amorphous Ga-Zn oxide (Ga:Zn = 1:5), O atom (neighbours Zn at 1.88 Å (which has 3 O), Ga at 1.94 Å (4 O), Zn at 2.13 Å (5 O), Zn at 2.15 Å (4 O); 2.12 Å from the defect) at an O vacancy (charge +2; the missing O was bonded to 4 Zn; nearest metals Zn at 1.9 Å, Zn at 2.0 Å, Zn at 2.3 Å, Zn at 2.4 Å and Ga at 2.9 Å), 1 eV broadening, energy scale calibrated to ZnO's measured peak
functional: LAK with a full core hole on r²SCAN geometries
remark: not checked against measurements; a learned potential made the glass
O K-edge absorption cross section at the 1st of 2 peaks: 1.04 Mb
absolute height of the 2nd of 2 peaks in the oxygen K-edge absorption spectrum: 0.52 Mb

amorphous indium gallium zinc oxide with an atomic ratio of In:Ga:Zn = 3:2:1, O atom (neighbours Ga at 1.86 Å (which has 4 O), In at 2.16 Å (5 O), In at 2.46 Å (6 O); 2.06 Å from the defect) at an O vacancy (charge +2; the missing O was bonded to 2 In and 1 Ga; nearest metals Ga at 2.1 Å, In at 2.4 Å, In at 2.4 Å, In at 3.5 Å and Ga at 3.7 Å), spectrum broadened by 1 eV, photon energies calibrated using the experimental ZnO peak
functional: r²SCAN with a full core hole
remark: not checked against measurements; a learned potential made the glass
σ_peak of the O K-edge absorption (single peak): 1.05 Mb

amorphous InGaZnO4 with a low mass density of 5.24 g cm⁻³, O atom (neighbours Zn at 1.92 Å (which has 4 O), Zn at 1.97 Å (4 O), Zn at 2.13 Å (4 O), In at 2.17 Å (6 O)), quenched sample no. 5, free of defects, convolved with a 1 eV broadening function, energies calibrated on the observed peak of ZnO
functional: LAK with a full core hole on r²SCAN geometries
remark: not checked against measurements; a learned potential made the glass
O K-edge absorption cross section at the 1st of 2 peaks: 1.14 Mb
absolute height of the 2nd of 2 peaks in the oxygen K-edge absorption spectrum: 0.47 Mb